First-principles data

1. Ti₂Pd₂InBi (#122): r²SCAN bulk modulus 118 GPa
2. Bi3SnS6 (P21/m): r2SCAN+rVV10 (remark: elastically unstable) elastic constant (C44) -0.6 GPa, elastic constant (C55) 19.9 GPa, elastic constant (C66) 16.6 GPa, elastic constant (C15) 6.3 GPa, elastic constant (C25) 4.6 GPa, elastic constant (C35) -1.4 GPa